Calculated properties

Within harmonic transition-state theory on rev-vdW-DF2, the reaction AlBr3* → AlBr2* + Br* on W(110) (remark: this method missed its lab check on barriers; a pose with a barely broken bond is lower) is found to have a log10 k_fwd (s⁻¹) at 200 °C of 12.4, a log10 k_fwd (s⁻¹) at 300 °C of 12.4 and a log10 k_fwd (s⁻¹) at 400 °C of 12.4.
Within harmonic transition-state theory on RPBE//rev-vdW-DF2, the dissociation of adsorbed CH3CH into adsorbed CH2CH and H on Pt(111) is found to have a log10 k_fwd (s⁻¹) at 200 °C of 6.0, a log10 k_fwd (s⁻¹) at 300 °C of 7.2, a log10 k_fwd (s⁻¹) at 400 °C of 8.1 and a log10 kb (s⁻¹ per site, unit coverages) at 300 °C of 6.3.